{"compound": "Rh", "space_group": "Fm-3m", "system": "Ti-C pair (Ti on Rh's site and interstitial C), 108-site supercell", "method": "PBEsol on rescaled r2SCAN geometries", "remark": "not checked against measurements", "Eb of the most stable configuration found (Eb > 0 for attraction) [eV]": 0.103}
{"compound": "molybdenum", "space_group": "Im-3m", "system": "N_i–P_Mo defect pair, 108-site supercell", "method": "PBEsol on rescaled r2SCAN geometries", "remark": "not checked against measurements; the interaction reaches far, so further shells and periodic images may matter", "Eb of the most stable configuration found (Eb > 0 for attraction) [eV]": 0.674}
{"compound": "Re single atom + V_S(top) in free-standing 1T-HfS₂ monolayer", "method": "rev-vdW-DF2 on r2SCAN+rVV10 geometries", "remark": "the same calculation in r2SCAN+rVV10 missed its lab check", "binding energy at the most stable site, relative to the free atom (positive = bound) [eV]": 4.97, "transition-state energy for penetration relative to the free atom [eV]": -3.17, "most favourable site energy, adatom on the perfect sheet taken as zero [eV]": -0.68, "energy relative to an adatom on the pristine sheet at the transition state for passing through [eV]": 1.11}
{"compound": "one H atom on free-standing monolayer h-BN with a six-atom hole (one ring)", "method": "rev-vdW-DF2 on r2SCAN+rVV10 geometries", "remark": "barely checked against measurements", "binding energy at the most stable site (relative to the free atom, positive if bound) [eV]": 3.64, "formation energy at the deepest site with ½ H₂ as reference [eV]": -1.22, "energy of the most stable site referenced to the pristine-sheet adatom [eV]": -3.56}
{"compound": "one S atom on free-standing monolayer h-BN with a four-atom hole (one N and its three neighbours) whose 6 rim atoms each carry one H", "method": "r2SCAN+rVV10", "remark": "barely checked against measurements", "binding energy at the most stable site (relative to the free atom, positive if bound) [eV]": 1.14, "energy of the most stable site referenced to the pristine-sheet adatom [eV]": -0.40}
{"compound": "lone rhenium atom on a free-standing one-layer 1H-WSe₂ membrane with a top-side Se vacancy dimer", "method": "RPBE on r2SCAN+rVV10 geometries", "remark": "the same calculation in r2SCAN+rVV10 missed its lab check", "binding energy at the most stable site, relative to the free atom (positive = bound) [eV]": 4.08, "transition-state energy for penetration relative to the free atom [eV]": -2.46, "most favourable site energy, adatom on the perfect sheet taken as zero [eV]": -4.01, "energy relative to an adatom on the pristine sheet at the transition state for passing through [eV]": -2.39}
{"compound": "CuAl2", "space_group": "I4/mcm", "system": "Mn-O pair (Mn on Cu's site and interstitial O), θ phase structure, 96-site supercell, 5.69 Å apart, sharing no host neighbours, O beside 4 Al", "method": "PBEsol on rescaled r2SCAN geometries", "remark": "not checked against measurements; the functionals find different magnetic states", "E_bind (> 0 attractive, < 0 repulsive) [eV]": -0.014}
{"compound": "Ir", "space_group": "Fm-3m", "system": "H-N pair (interstitial H and interstitial N), 108-site supercell, 2.08 Å apart, sharing 2 host neighbours, H beside 4 Ir, N beside 4 Ir", "method": "RPBE on rescaled r2SCAN geometries", "remark": "not checked against measurements", "E_bind (> 0 attractive, < 0 repulsive) [eV]": -0.283}